Computed values

When Ta5Ga3 in I4/mcm is calculated with r2SCAN, the average vacancy-set energy is 2.48 eV.
We ran r2SCAN on tetragonal Cr3Si4 in No. 139 and found that its average vacancy-set energy is 1.77 eV.